Calculated properties

| Compound | System | Functional | Remark | Result |
|---|---|---|---|---|
| amorphous Si₃N₄ network | reaction Si-N + NH3 → Si-NH2 + H-N of one molecule with one Si-N bond, at a typical 1.74 Å bond making Si–N–Si angles of 109° and 130°, target Si bonded to 4 N, leaving N to 3 Si | r2SCAN+rVV10 | barely checked against measurements; a learned potential made the glass; other bonds change too; probably about 0.2 eV too low, to judge by coupled cluster on molecules; includes the molecule's move from another atom, where it may react more easily; the attacked bond doesn't fully break; a higher saddle may lie on the way | barrier height from the molecule's lowest-energy configuration adjacent to the bond 1.37 eV |
| amorphous InGaZnO₄ surface with an OH density of 6.9 nm⁻² | reaction O-Ti(OiPr)3* + H2O → O-Ti(OH)(OiPr)2* + iPrOH (co-reactant's ligand exchange; following O-H* + Ti(OiPr)4 → O-Ti(OiPr)3* + iPrOH; the grafted Ti is bonded to one O and one OH of the surface), 1.16 nm² simulation cell | RPBE//r2SCAN+rVV10 | r2SCAN+rVV10 missed its lab check on barriers; one patch of a glass that a learned potential made | E_a from the adsorbed state 0.77 eV; transition-state energy relative to the separated reactants 0.19 eV; reverse barrier from the adsorbed products 0.78 eV; maximum uphill energy along the full pathway through desorption, from any state to any later one 0.77 eV |